6H-SiC (P6₃mc), Cd on the Si site (Cd_Si) (site 3 of 3), 1/24 substitution
functional: PBEsol
remark: doubtful: the moment doesn't fit the electron count, so bands are partly filled on this k-mesh
net spin moment of the cell: 0.625 μB
largest spin moment on one atom: 0.095 μB

tetragonal Ir₃Pt (P4/mmm), (110) surface plane, 5.8 Å thick film
functional: r²SCAN
work function: 5.5 eV

orthorhombic Cs₂PdH₂ (Pnnm), (001) surface plane, 10.8 Å thick film
functional: HSE06
distance between the film's outermost nuclei: 8.320 Å
shortest distance between two atoms: 1.684 Å

rhombohedral Pd₂AuBi₄ (R3̄m)
functional: r²SCAN
density of states within about 0.2 eV of the Fermi level: 0.396 states/eV per atom

monoclinic Ti₆N₅ (C2/m), (110) surface plane, 8.5 Å thick film
functional: r²SCAN+D3(BJ)-ATM
work function: 3.3 eV

tetragonal La₂Cu₃AuAs₄ (P4̄m2), neutral As-site vacancy (V_As) (site 1 of 3), 40-atom cell, μi = μi(pure element)
functional: PBEsol
formation energy: 0.8 eV

Zr2Ni2GaSb (I-42d)
functional: PBEsol
formation energy: -0.8 eV per atom

monoclinic ZrS₃ (P2₁/m), nanosheet, thickness 1 layer
functional: HSE06+D3
ionization energy: 6.6 eV

hexagonal YNbN₂ (P6₃/mmc), Zr on the Nb site (Zr_Nb), 1/8 substitution
functional: r²SCAN
substitution energy: -0.8 eV

Nb8Ni (I4/mmm), (100) surface, 4.8 Å film
functional: r²SCAN
calculated band gap: 0.0 eV

tetragonal Mg₄Pd₃In (P4/mmm), Sn on the Mg site (Sn_Mg), 1/16 substitution
functional: PBEsol
substitution energy: 0.2 eV

Ag₂Cu₃, (101)-oriented film, around 8 angstroms thick, outermost silver swapped out for indium
functional: r²SCAN
remark: doubtful
density of states within about 0.2 eV of the Fermi level: 0.275 states/eV per atom